Simulation summary

hexagonal KZnP in #187, mercury incorporated on the zinc sublattice, x_Hg = 4.17% | TPSSh (remark: doubtful: the k-mesh, or the interpolation on it, may be too coarse) | calculated largest energy gap near the Fermi level 1.396 eV | calculated electronic gap between occupied and empty levels 1.396 eV
Co2AsPS2 in Pm | PET-OMat-S (machine-learned potential) | CoPS–CoAsS mixing energy (Pmn21 endmembers as reference) 11.73 meV per atom
(101)-oriented tetragonal NbCrN surface in #129, 11.1 Å thick film | vdW-DF-cx (remark: doubtful: it includes the strain energy of another functional's geometry) | surface formation energy 3.95 J/m^2
NaGeSb in P63mc, (10-10) surface, 13.9 Å film | GGA-PBEsol | electron work function 3.76 eV
monoclinic YTiSi2O7 in #5, neutral missing oxygen atom (site 4 of 4), 33-site supercell | r²SCAN | net spin magnetic moment per cell 3 μ_B | maximum spin magnetic moment on a single atom 0.772 μ_B
layered lithium niobite, manganese incorporated on the lithium sublattice, sublattice concentration 1/8 | PBEsol+DMFT | largest local d moment surviving at long times in the paramagnet 4.789 μ_B | instantaneous d-shell moment (maximum over sites) 4.811 μ_B
monoclinic SrCuInSe3 in #11 | r²SCAN (remark: doubtful) | hole conductivity effective mass (directional harmonic mean) 0.834 m_e
TaSi2C3 in P3m1 | r²SCAN | heat of formation 0.51 eV atom⁻¹
orthorhombic Nb2IrPdSi2 in #26, zinc incorporated on the silicon sublattice (site 1 of 2), sublattice concentration 1/8 | GGA-PBEsol | N(E) within ~0.4 eV of EF 0.466 states/eV per atom
(100)-oriented orthorhombic MgCd2SSe2 surface in #36, 6.3 Å thick film | r2SCAN+D4 (remark: doubtful: it includes the strain energy of another functional's geometry) | surface formation energy 0.48 J/m^2
monoclinic InHBr in #12 | DFT-LDA | calculated energy band gap 1.77 eV
triclinic Re2SSe2Te in #2, two-dimensional crystal, 1-layer | rVV10 | ionization potential 5.18 eV